Simulation summary

Within r2SCAN meta-GGA, Sr2Ru7O18 (P-1, No. 2) is found to have a C11 of 248 GPa, a C12 of 93.5 GPa, a C13 of 84.0 GPa, a C22 of 244 GPa, a C23 of 96.4 GPa and a C33 of 167 GPa.

Rb2NiBr2Cl4 (I4/mmm, No. 139) was studied in r2SCAN+U+rVV10, where its distance between the nearest nickel and chlorine atoms equals 2.23 Å, its distance between the nearest nickel and bromine atoms equals 2.40 Å and its distance between the nearest rubidium and chlorine atoms equals 3.46 Å.

NiBi2 (C2/m, No. 12) was studied in r2SCAN meta-GGA, where its absorption cross section per unit volume of a small sphere in water from 400 to 700 nm equals 12 μm²/μm³ and its absorption cross section per unit volume of a small sphere in water from 700 to 1350 nm equals 4.3 μm²/μm³.

Within r2SCAN meta-GGA, CaMg6Ga2 (P4/mmm, No. 123) is found to have an intraband plasma frequency of 5.31 eV, a vF,rms of 8.50 ×10⁵ m/s, a ρ·λ of 15.7 ×10⁻¹⁶ Ω m², a minimum plasma frequency of 4.72 eV, a largest principal plasma frequency of 5.58 eV and a figure of merit ρλ along the optimal transport axis of 14.7 ×10⁻¹⁶ Ω m².